We ran r2SCAN+rVV10 on Cl4CsP (space group #12) and found that its electron effective mass is 1.90 mₑ.

We ran r2SCAN+rVV10 on AuCsMgSe2 (space group #67) and found that its electron effective mass is 0.41 mₑ.

When Sr2Cu2US5 (space group C2/m) is calculated with DFT (r2SCAN), the electron effective mass is 3.70 mₑ.

When gallium albite (GaNaO8Si3) is calculated with DFT (r2SCAN), the electron effective mass is 0.51 mₑ.

When CsRbNaAs (space group P63mc) is calculated with r2SCAN+rVV10, the electron effective mass is 0.18 mₑ.

When C21H16NOP (space group #2) is calculated with r2SCAN+rVV10, the electron effective mass is 26.00 mₑ.

When BaCo(CO3)F2 (space group P63) is calculated with r2SCAN+U, the electron effective mass is 8.90 mₑ.

We ran DFT (r2SCAN) on ordered Sr0.5Ca0.5MoO4 (space group #119) and found that its electron effective mass is 1.30 mₑ.

We ran r2SCAN+U+rVV10 on Ag2Cl8KMn (space group #2) and found that its electron effective mass is 1.40 mₑ.

When RhAsSe (space group Pca21) is calculated with DFT (r2SCAN), the electron effective mass is 0.47 mₑ.

When Ca3C3Se (space group P1) is calculated with DFT (r2SCAN), the electron effective mass is 0.70 mₑ.

When Ca2O6Os (space group #136) is calculated with DFT (r2SCAN), the electron effective mass is 1.80 mₑ.

We ran DFT (r2SCAN) on AcF6Y (space group #84) and found that its electron effective mass is 0.62 mₑ.

When ordered SnSe1.5S0.5 (space group #31) is calculated with r2SCAN+rVV10, the electron effective mass is 0.36 mₑ.

When Cs2H4Ni (space group #139) is calculated with DFT (r2SCAN), the electron effective mass is 0.58 mₑ.

We ran r2SCAN+U+rVV10 on Cl12Cs4MnSb (space group #123) and found that its electron effective mass is 1.60 mₑ.

When Rb2S2O3·H2O (space group C2/m) is calculated with DFT (r2SCAN), the electron effective mass is 0.79 mₑ.

When K3In4Br8 (space group C2/m) is calculated with r2SCAN+rVV10, the electron effective mass is 4.70 mₑ.

We ran r2SCAN+rVV10 on BiSAt (space group P21/m) and found that its electron effective mass is 0.26 mₑ.

When Ag2Ba2CoO2Se2 (space group #139) is calculated with DFT (r2SCAN), the electron effective mass is 0.63 mₑ.

We ran DFT (r2SCAN) on ordered Cs0.5Na0.5ClO3 (space group #15) and found that its electron effective mass is 2.20 mₑ.

When O8P2Ta (space group #62) is calculated with DFT (r2SCAN), the electron effective mass is 3.00 mₑ.

We ran r2SCAN+rVV10 on Ag2FrNaPo2 (space group #164) and found that its electron effective mass is 0.04 mₑ.

We ran r2SCAN+rVV10 on AgGaI4O12 (space group #2) and found that its electron effective mass is 1.80 mₑ.

When KSr3Br7 (space group C2/m) is calculated with r2SCAN+rVV10, the electron effective mass is 0.39 mₑ.

When ordered Rb0.5Li0.5BiMo2O8 (space group #15) is calculated with DFT (r2SCAN), the electron effective mass is 2.50 mₑ.

We ran r2SCAN+rVV10 on Br6CuSbTl (space group #5) and found that its electron effective mass is 14.00 mₑ.

When RbMgUTe3 (space group P21/m) is calculated with r2SCAN+rVV10, the electron effective mass is 0.44 mₑ.

When BiCoO5Pa (space group #15) is calculated with r2SCAN+U, the electron effective mass is 2.30 mₑ.

We ran r2SCAN+rVV10 on Cs3SeTe (space group #174) and found that its electron effective mass is 0.43 mₑ.

When GeNbO6Sc (space group #102) is calculated with DFT (r2SCAN), the electron effective mass is 1.40 mₑ.

We ran DFT (r2SCAN) on Pb4LuSb3O13 (space group R3m) and found that its electron effective mass is 0.34 mₑ.